{"formula": "Ga2Si2O7", "sg": "P2_1/c, monoclinic", "xc": "G0W0@HSE06", "least direct gap by G0W0 from HSE06 [eV]": 7.69, "excess of the least direct gap over the band gap by G0W0 from HSE06 [eV]": 0.10}
{"formula": "YSb3Te6", "sg": "P2_1/m, monoclinic", "xc": "G0W0@HSE06", "least direct gap by G0W0 from HSE06 [eV]": 0.93, "excess of the least direct gap over the band gap by G0W0 from HSE06 [eV]": 0.05}